| Compound | System | Functional | Remark | Result |
|---|---|---|---|---|
| dissociation of adsorbed Ti(NH)Br4 into adsorbed Ti(NH)Br3 and Br on the N/Ti-terminated TiN(100) surface | - | optB88-vdW//rev-vdW-DF2 | the same calculation in rev-vdW-DF2 missed its lab check | E_TS − E_IS, with the adsorbed reactant as initial state 0.35 eV |
| amorphous InGaZnO4 of low density (5.53 g/cm³) | Zn atom (neighbours O at 1.93, 1.98, 2.06 and 2.13 Å; nearest metal Zn at 2.80 Å; 3.3 Å from the defect) at interstitial H (charge +1; as a hydroxyl; nearest metals In at 2.5 Å, Zn at 2.6 Å, Zn at 2.8 Å, Ga at 2.9 Å and Zn at 3.2 Å) | LAK ΔSCF on r2SCAN geometries | not checked against measurements; a learned potential made the glass; without the cell's charged background, about 0.2 eV higher per unit of positive charge | Zn 2p XPS binding energy shift vs. the mean over Zn atoms in the defect-free film 0.67 eV |
| NH2 + clean bixbyite Y2O3(111) system | coverage 0.52 per nm², intact | HSE06-D3//r2SCAN+rVV10 | not checked against measurements | E_ads (negative for stable adsorption) -0.97 eV |
| clean (110) face of GaP | reaction Te (adatom) + P (top layer) → Te (top layer) + P (adatom) (an adatom's exchange into the top layer), 1.25 nm² cell | r2SCAN+rVV10 | not checked against measurements; a lower path may exist | activation energy 1.95 eV; reverse barrier 1.14 eV |